Computed values

compound; space group; case; method; remark; result
(11-20) Ag1 Al1 Se2 surface; P3m1; 7.4 Å film; SCAN; -; electron affinity (EA) 3.55 eV
Hf2 S3 Se3 Zr1; P31m; freestanding sheet, 3 layers; r2SCAN meta-GGA; -; effective mass of electrons 0.45 m_0
Ge2 O6 Ti1; C222; -; DFT (PBEsol); doubtful; computed band-gap energy 4.10 eV
Hf6 O1; P-31m; neutral hydrogen in an interstitial position, 28-atom cell; r²SCAN+D3(BJ)-ATM; -; D(E) averaged from about 0.4 eV below to about 0.4 eV above EF 0.560 states/eV per atom
S1 Se3 Sn1 V1; Pm; freestanding sheet, 2 layers; r2SCAN meta-GGA; doubtful: the cells may differ in a second way, such as a distortion that only some of them made, so their differences needn't come from the stated change; highest spin magnetic moment among all atomic sites 1.382 μ_B
(001) Au5 Pd4 Sc1 surface; P-1; 6.1 Å film; r²SCAN+SOC; doubtful: it includes the strain energy of another functional's geometry; surface energy 1.37 J/m²
Al2 As5 Ga4 P1; P1; neutral hydrogen in an interstitial position, 24-atom cell, from the pure elements; DFT (PBEsol); -; formation enthalpy 1.54 eV
MnPt7; I4/mmm; Co substituting for Mn, 1 in 4; r2SCAN meta-GGA; -; "length of lattice vector a 5.553 Å; length of lattice vector c 7.836 Å; mean distance between the dopant and its 12 nearest neighbours 2.761 Å; relative change in mean atomic volume -0.365 %"